DFT results

compound & case & theory & remark & result \\
\hline
non-crystalline HfO$_2$ confined between the (001) faces of two TiN electrodes & Ti atom (bonded to 4 N at 1.98 to 2.13 Å; 3.5 Å from the defect's centre; in the electrode's outer plane) at Al on N's site (2.6 Å into the amorphous HfO2 from the electrode's outer plane) in a stack & r2SCAN ΔSCF & atoms' shifts narrowly missed their lab check; one small model of the interface; the stack has a lower, rebuilt form; includes a wider rearrangement of the stack; atoms move off their sites & Ti 2p3/2 BE (vs. E$_F$, calibrated to one measured line) 454.47 eV; shift in the titanium 2p binding energy from its average in the interior of the electrode in the structure without the defect -0.71 eV \\
bare RuAl(110) & Ti atom (in I3Ti; bonded to 3 I, and to 2 Ru and 2 Al of the surface) of reacted TiI4 (split into I3Ti (on Al and Ru) and I (on Al and Ru)), coverage 1.00 per nm² & r2SCAN ΔSCF on r2SCAN+rVV10 geometries & its lab check passed, but had no case like this; its calibration, in a metal, may not carry over; other products may be lower; less sure for a transition metal in a compound & Ti 2p3/2 BE (vs. E$_F$, one-point calibration to experiment) 454.54 eV \\
bare W(110) surface & Ti atom (in C8H23N4Ti; bonded to H and 4 N) of reacted Ti(NMe2)4 (split into C8H23N4Ti (on W) and H (on W)), 0.88 nm⁻² coverage & r2SCAN ΔSCF on r2SCAN+rVV10 geometries & its lab check passed, but had no case like this; its calibration, in a metal, may not carry over; other products may be lower; less sure for a transition metal in a compound & Ti 2p3/2 BE (vs. E$_F$, one-point calibration to experiment) 454.89 eV \\
TiN(111), with a full layer of O in the places of the next N, and H on one O in three & surface Ti atom (bonded to 3 O, and to 2 O of the adsorbate; 0.8 Å above the adsorbate-free surface's top heavy atom) beside intact adsorbed O2, coverage 1.08 per nm² & PBEsol ΔSCF on r2SCAN+rVV10 geometries & its lab check passed, but had no case like this; an idealized termination; its calibration, in a metal, may not carry over; at best metastable, as a reacted form is lower; a bond of the surface opens & Ti 2p3/2 BE (vs. E$_F$, one-point calibration to experiment) 455.86 eV \\
gaseous tetraethoxotitanium (Ti(OEt)4) & Ti atom (bonded to 4 O), molecule in vacuo & r2SCAN ΔSCF on r2SCAN+rVV10 geometries & its calibration, in a metal, may not carry over; less sure for a transition metal in a compound & Ti 2p3/2 BE (vs. E$_{vac}$, one-point calibration to experiment) 462.45 eV \\
hydroxylated tetragonal SrTiO3(001), SrO-ended, with 3.3 OH that bridge two Sr and 3.3 lattice OH per nm² & surface Ti atom (bonded to 6 O; 3.6 Å below the surface's top heavy atom; one of 4 alike) & PBEsol ΔSCF on r2SCAN+rVV10 geometries & its lab check passed, but had no case like this; the real surface's full reconstruction is left out; the surface is metastable, as it has a lower form; its calibration, in a metal, may not carry over; less sure for a transition metal in a compound & Ti 2p3/2 BE (vs. E$_{vac}$, one-point calibration to experiment) 460.25 eV \\
bare anatase TiO2(101) & - & PBEsol ΔSCF on r2SCAN+rVV10 geometries & its calibration, in a metal, may not carry over & vacuum-referenced Ti 2p3/2 XPS binding energy of the interior component at a depth of roughly 6 Å (calibrated to a single measured peak) 462.98 eV \\
hydroxylated ($\bar{1}$11) face of monoclinic-phase HfO$_2$ bearing 2.3 terminal and 2.3 bridging OH groups per square nanometer & Ti atom (bonded to 4 Cl, and to O of the surface) of intact adsorbed TiCl4, 0.76 nm⁻² coverage & PBEsol ΔSCF on r2SCAN+rVV10 geometries & its lab check passed, but had no case like this; its calibration, in a metal, may not carry over; a bond of the surface opens; less sure, as electrons probably drifted into a level that the hole pulls down; less sure for a transition metal in a compound & Ti 2p3/2 core-electron binding energy (CEBE) from the adsorbate-free substrate's vacuum level on a scale anchored to one measured line 462.61 eV \\
bare C54-phase TiSi$_2$(001) & surface Ti atom (bonded to 8 Si, and to N of the adsorbate; level with the adsorbate-free surface's top heavy atom) beside intact adsorbed NH3, 0.64 nm⁻² coverage & RPBE ΔSCF on r2SCAN+rVV10 geometries & its lab check passed, but had no case like this; the thin slab distorts; the surface is metastable, as it has a lower form; its calibration, in a metal, may not carry over & Ti 2p3/2 BE (vs. E$_F$, one-point calibration to experiment) 453.99 eV \\
gaseous tetrakis(tert-butoxo)titanium (Ti(OtBu)4) & Ti atom (bonded to 4 O), molecule in vacuo & HSE06 ΔSCF on r2SCAN+rVV10 geometries & its calibration, in a metal, may not carry over; less sure for a transition metal in a compound & Ti 2p3/2 BE (vs. E$_{vac}$, one-point calibration to experiment) 462.33 eV \\
orthorhombic Hf0.5Zr0.5O2 between TiN(111) electrodes with 5.6 more O per nm² & Ti atom (bonded to 3 N at 2.08 to 2.23 Å, 1 C at 2.09 Å and 2 O at 2.18 to 2.19 Å; bonded to the added C; in the electrode's outer plane that the polarization points away from) at C on O's site (1.4 Å outside the electrode's outer plane that the polarization points away from) in a stack & LAK ΔSCF on r2SCAN geometries & atoms' shifts narrowly missed their lab check; one small model of the interface; the oxide has a head-to-head domain wall & Ti 2p3/2 BE (vs. E$_F$, calibrated to one measured line) 454.93 eV; shift in the titanium 2p binding energy from its average in the interior of the electrode in the structure without the defect -0.09 eV \\
TiN(001)/a-SiO$_2$/TiN(001) (+1.7 O/nm²) & mean line of the regular Ti atoms inside the electrode in a stack & r2SCAN ΔSCF & one small model of the interface & Ti 2p3/2 BE (vs. E$_F$, calibrated to one measured line) 455.09 eV \\
TiN(001)/monoclinic ZrO$_2$(010)/TiN(001) capacitor with excess oxygen (5.5 atoms/nm²) & Ti atom (bonded to 2 O at 1.95 to 2.23 Å and 4 N at 1.97 to 2.19 Å; 3.1 Å from the defect's centre; in the electrode's outer plane) at Al on N's site (2.0 Å into the monoclinic ZrO2(010) from the electrode's outer plane) in a stack & PBEsol ΔSCF on r2SCAN geometries & atoms' shifts narrowly missed their lab check; one small model of the interface; includes a wider rearrangement of the stack; atoms move off their sites & Ti 2p3/2 BE (vs. E$_F$, calibrated to one measured line) 455.80 eV; shift in the titanium 2p binding energy from its average in the interior of the electrode in the structure without the defect 0.31 eV; titanium 2p chemical shift excluding final-state screening, referred to the average photoemission line inside the electrode when the defect is not present 0.30 eV; screening contribution to the Ti 2p binding-energy shift, referenced to the average inside the electrode of the defect-free stack 0.01 eV \\
TiN(001)/a-Al$_2$O$_3$/TiN(001) (+5.2 O/nm²) & Ti atom (bonded to 4 N at 2.02 to 2.15 Å and 2 O at 2.03 to 2.22 Å; 2.2 Å from the defect's centre; in the electrode's outer plane) at an N vacancy (in the electrode's outer plane) in a stack & r2SCAN ΔSCF & atoms' shifts narrowly missed their lab check; one small model of the interface; the stack has a lower, rebuilt form; includes a wider rearrangement of the stack; atoms move off their sites & Ti 2p3/2 BE (vs. E$_F$, calibrated to one measured line) 455.83 eV; shift in the titanium 2p binding energy from its average in the interior of the electrode in the structure without the defect 0.80 eV \\
non-crystalline HfO$_2$ confined between the (001) faces of two Ti$_3$AlC electrodes & Ti atom (bonded to 1 O at 2.00 Å, 1 C at 2.09 Å and 4 Al at 2.74 to 3.05 Å; in the electrode's outer plane) in a stack & PBEsol ΔSCF on r2SCAN geometries & atoms' shifts narrowly missed their lab check; one small model of the interface; the stack's own moments are left out & Ti 2p3/2 BE (vs. E$_F$, calibrated to one measured line) 454.60 eV; ΔE$_B$(Ti 2p) relative to the mean line inside the electrode -0.02 eV; initial-state contribution to the Ti 2p core-level shift relative to the mean line inside the electrode 0.10 eV; Ti 2p final-state shift (screening part only) relative to the electrode-interior mean -0.12 eV \\
bare Ru(0001) & Ti atom (in ClTi; bonded to Cl, and to 3 Ru of the surface) of the adsorbed product of the step TiCl2* → TiCl* + Cl* (earlier: TiCl4 dissociates at its bond to Cl, then the fragment gives Cl to the face), coverage 0.99 per nm² & PBEsol ΔSCF on r2SCAN+rVV10 geometries & its lab check passed, but had no case like this; its calibration, in a metal, may not carry over; the product may have lower forms; less sure for a transition metal in a compound & Ti 2p3/2 BE (vs. E$_F$, one-point calibration to experiment) 454.16 eV \\